| crystal | space group | system | method | surface energy [J m-2] |
|---|---|---|---|---|
| Zr2PTe | R3m | (01-12) slab | r2SCAN meta-GGA | 1.0 |
| Hg4Te3Se | P-4m2 | (100) surface | r2SCAN+rVV10 | 0.3 |